DFT results

| formula | method | remark | 298 K reaction enthalpy [kJ/mol] | reaction free energy ΔG at 100 °C and 1 bar [kJ/mol] | reaction free energy ΔG at 200 °C and 1 bar [kJ/mol] | reaction free energy ΔG at 300 °C and 1 bar [kJ/mol] | reaction free energy ΔG at 400 °C and 1 bar [kJ/mol] |
|---|---|---|---|---|---|---|---|
| homogeneous gas reaction in which Al(CH$_{3}$)$_{2}$Cl and SiCl$_{4}$ swap ligands to yield Al(CH$_{3}$)Cl$_{2}$ and SiCl$_{3}$CH$_{3}$ | ωB97M-V//ωB97X-D3(BJ) | not checked against measurements | -86.3 | -88.4 | -89.3 | -90.2 | -91.1 |